Calculated properties

r2SCAN on r2SCAN+rVV10 geometries gives the reaction Si-Si + H2O → Si-OH + H-Si of one molecule with one Si-Si bond in x = 1.75 composition of a-SiOₓ modeled by Si$_{40}$O$_{70}$ (3 typical bonds, averaged) (remark: the same calculation in r2SCAN+rVV10 missed its lab check on reaction energies; the glass is a bond-switching model; many such bonds gave no path) a reaction energy relative to the gas-phase molecule and the pristine glass (negative = exothermic) of -0.17 eV.
optB88-vdW//rev-vdW-DF2 gives HCO adsorbate on the silicon-terminated (112) face of tetragonal-phase WSi$_{2}$ (remark: the same calculation in rev-vdW-DF2 missed its lab check) a formation energy taking CH$_{4}$(g), H$_{2}$O(g) and H$_{2}$(g) as reference states of 1.12 eV.
RPBE//rev-vdW-DF2 predicts that the reaction CH3CHOH* → CH2CHOH* + H* on Mo(110) has an intrinsic activation energy of the surface step, from the adsorbed reactant of 0.51 eV.
a collision-limit estimate on CCSD(T)//PBE0-D3(BJ) predicts that the gas-phase reaction GaH2F → GaH2 + F (remark: not checked against measurements) has an upper-limit estimate of log10(k$_{∞}$ / s⁻¹) at T = 200 °C of -44.5, an upper-limit estimate of log10(k$_{∞}$ / s⁻¹) at T = 300 °C of -33.8 and an upper-limit estimate of log10(k$_{∞}$ / s⁻¹) at T = 400 °C of -26.3.
HSE06//r2SCAN+rVV10 gives the reaction HF(g) → HF(surface, split or whole) on HF/GaN(10$\bar{1}$0) (6.1 molecules nm⁻² adsorbed on the clean surface) (0.99 nm² slab cell) (remark: not checked against measurements) an average reaction energy from zero to this coverage of -2.62 eV and a mean energy of reaction for raising the coverage from 4.1 per nm² to this value of -2.40 eV.
r2SCAN-D4//PBE0-D3(BJ) gives the gas-phase reaction Ti(hmds)(OMe)3 → Ti(OMe)3 + hmds (hmds: bis(trimethylsilyl)amido) (remark: not checked against measurements) a bond dissociation energy at 298 K (as an enthalpy) of 374.5 kJ mol⁻¹.
HSE06 on r2SCAN geometries gives an O atom (bonded to 3 In; 3.15 Å from the defect) at an O vacancy holding one H (charge -1; as H on metal; the missing O was bonded to 2 In and 1 Zn; nearest metals In at 1.7 Å, In at 2.1 Å, Zn at 2.1 Å, In at 3.4 Å and In at 3.5 Å) in amorphous In-Ga-Zn oxide (In:Ga:Zn = 4:2:3) (remark: such values missed their lab check; a learned potential made the glass; metals trap two of the electrons, and in HSE06 such forms are almost never as stable as charge +1; the sign means little, as η is near 1) a ¹⁷O quadrupole coupling constant (C_Q) of 3.45 MHz.
ωB97M-V//ωB97X-D3(BJ) predicts that gaseous Si(OSiH3) (name: (siloxo)silicon) has a ground state multiplicity M of 2.
B2GP-PLYP-D3(BJ)//ωB97X-D3(BJ) predicts that the gas-phase dissociative electron attachment e⁻ + VO(OMe) → V(OMe)⁻ + O (remark: not checked against measurements) has an E$_{th}$ (thermochemical, 0 K) of 6.02 eV.
harmonic transition-state theory on rev-vdW-DF2 gives the conversion of Si$_{2}$H$_{6}$* + Cl* into SiH$_{3}$SiH$_{2}$* + HCl* on the Si-terminated PtSi(011) slab (bulk cell with b < a < c) (remark: this method missed its lab check on barriers; only an estimate, as no saddle converged) a log10 of the forward reaction rate per site in s⁻¹ at unit coverages and 200 °C of 5.2, a log10 of the forward reaction rate per site in s⁻¹ at unit coverages and 300 °C of 6.4, a log10 of the forward reaction rate per site in s⁻¹ at unit coverages and 400 °C of 7.2 and a log10 of the backward rate constant in site⁻¹ s⁻¹ at 300 °C and unit coverages of 10.9.
HSE06 ΔSCF on r2SCAN+rVV10 geometries predicts that an N atom (in C4H12N2Sn; bonded to 2 C and Sn; accepting an H bond from O) of the adsorbed product of the step O-H* + O-Sn(NMe2)3* → (O)2Sn(NMe2)2* + HNMe2 (earlier: Sn(NMe2)4 binds at O-H and loses NMe2 as HNMe2) on SiO$_{2}$ (amorphous, 4.1 surface OH per nm²) (θ = 0.69 nm⁻²) (remark: not checked against measurements; one small patch, and a learned potential made the glass; the surface is metastable, as it has a lower form; the product may have lower forms) has a N 1s binding energy shift with respect to N bound to 2 C and one Sn in gas-phase TDMASn of 1.56 eV.
r2SCAN with HSE06 band edges gives the F interstitial in C in Fd$\bar{3}$m (remark: a lower state may be missing) a q$_{max}$ (stable charge states) of 1 e and a lowest stable charge state q of -1 e.
HSE06 ΔSCF on r2SCAN+rVV10 geometries predicts that a surface Ge atom (bonded to 3 Ge, and to F of the adsorbate; 0.4 Å below the adsorbate-free surface's top heavy atom) beside reacted XeF2 (split into Xe (with no bond to the surface) and 2 × F (on Ge)) on clean Ge(100)-p(2×2) with buckled dimers (θ = 0.78 nm⁻²) (remark: its lab check passed, but had no case like this; a 3p hole stands in for the 3d one; other products may be lower) has an E$_{B}$(Ge 3d5/2) (adsorbate-free surface E$_{vac}$ = 0, calibrated to one experimental line) of 34.12 eV and a Ge 3d5/2 relative binding energy (substrate line set to zero) of 0.30 eV.
r2SCAN+rVV10 gives one Pd adatom on free-standing graphene with an isolated C vacancy at a biaxial tensile strain of 4% (remark: this method missed its lab check) a binding energy at the global-minimum site with respect to the free atom, positive if bound of 6.43 eV, a formation energy at the most stable site, referenced to bulk Pd of -1.99 eV and an energy at the global minimum site vs. adatom on the pristine sheet of -4.64 eV.
HSE gives a Mg–vacancy defect pair (Mg$_\text{Hf}$–V$_\text{O}$) in HfO$_{2}$ in Pca2$_{1}$ (charge-state-specific ground-state geometry) (remark: the supercell may bias an open shell's anisotropy; its two charges lie on unlike sites or axes; not checked against measurements) a defect level E(-1/-2) − E$_{v}$, hydrostatic strain with ΔV/V₀ = -1.5% of 4.611 eV, a defect level E(-1/-2) − E$_{v}$, hydrostatic strain with ΔV/V₀ = +1.5% of 4.662 eV, a Fermi level above E$_{V}$ at which the stable charge state changes between -1 and -2, with -2% biaxial strain in the (001) plane of 4.661 eV, a Fermi level above E$_{V}$ at which the stable charge state changes between -1 and -2, with +2% biaxial strain in the (001) plane of 4.626 eV, an ε(-1/-2) − E$_{VBM}$ under [100] uniaxial stress at -1% strain of 4.630 eV and an ε(-1/-2) − E$_{VBM}$ under [100] uniaxial stress at +1% strain of 4.636 eV.
rev-vdW-DF2 predicts that substitutional point defect Cd_B in an unsupported h-BN monolayer has a thermodynamically stable charge state with the Fermi level at mid-gap of -1 e.